The reaction Si-O + HBr → Si-Br + H-O of one molecule with one Si-O bond in amorphous Hf2Si2O5N2 network (at one 1.6 Å bond picked for a low transition state and for a low product, with the attacked Si bonded to 3 O and 1 N, and the leaving O to 1 Si and 1 Hf at an angle of 137° to the bond) was studied in transition-state theory on r²SCAN+rVV10 (remark: not checked against measurements; a learned potential made the glass; other bonds change too; may be several orders of magnitude too high; the search is unsure in glasses with a metal; the highest of 2 saddles; rough, as the saddle's unstable mode wasn't resolved; the attacked bond doesn't fully break; no tunnelling or back reaction), where its log10 of the rate per bond in s⁻¹ (in equilibrium with the gas at 1 bar, 25 °C) equals -10.8.
Within transition-state theory on r²SCAN+rVV10, the reaction Si-O + NH3 → Si-NH2 + H-O of one molecule with one Si-O bond in amorphous TiSi2O6 network (at one 1.64 Å bond between the attacked Si (bonded to 4 O) and the leaving O (bonded to 1 Si and 1 Ti, bond angle 140°), selected for its low transition state) (remark: not checked against measurements; a learned potential made the glass; other bonds change too; the search is unsure in glasses with a metal; rough, as the saddle's unstable mode wasn't resolved; no tunnelling or back reaction) is found to have a log10 of the rate per bond in s⁻¹ (in equilibrium with the gas at 1 bar, 400 °C) of 4.2 and a log10 of the rate per bond in s⁻¹ (in equilibrium with the gas at 1 bar, 900 °C) of 4.9.